First-principles data

According to r2SCAN+rVV10, cubic NaCl (100) on tetragonal CaGeN₂ (001) has a work of separation of 0.647 J/m², a shortest distance across of 2.35 Å and an interface dipole of -0.450 eV.
At the r2SCAN+rVV10 level, orthorhombic BiGaO₃ (001) on rhombohedral Bi₂GeTe₄ (0001) shows a work of separation of 0.327 J/m², a shortest distance across of 3.02 Å and an interface dipole of 0.136 eV.